Q: What does PET-MAD-S 1.6 (machine-learned potential) give for Be2Sn2P3Bi (C2)?
A: The lowest zone-centre optic mode frequency (negative when imaginary) is 83.99 cm⁻¹.

Task: estimate the r2SCAN meta-GGA result for La2Rh3Au (R-3m).
Answer: 300 K lattice-scattering resistivity in the basal plane 49.38 micro-ohm cm, phonon-limited resistivity along the c axis at room temperature 47.81 micro-ohm cm, electron-phonon coupling strength λ 0.563 and average distance an electron travels between collisions at room temperature 3.169 nm